Calculated properties

compound & space group & system & method & work function [eV] \\
\hline
Ni$_{7}$B$_{3}$(0001) & P6$_{3}$mc & terminated by 4 Ni, with 3 Ni beneath & DFT (r2SCAN) & 4.78 \\